Calculated properties

DFT-HSE06 run on Ag7Cu3 (Amm2), (010) slab, 6.0 Å thick film finished: calculated band gap = 0.00 eV